DFT results

1. monoclinic Sr3In2As4 (#12): r2SCAN+SOC SOC-induced valence-band spin splitting 0.00 meV, coefficient α of the SOC-induced valence-band spin splitting 0.00 eV Å, conduction-electron spin splitting 0.00 meV, spin-splitting coefficient αCB 0.00 eV Å